Computed values

* tetragonal Al3Co2Mn in P4/mmm: GGA-PBEsol wavenumber of the lowest-lying optical phonon at the Brillouin zone centre (negative if imaginary) 168.1 cm-1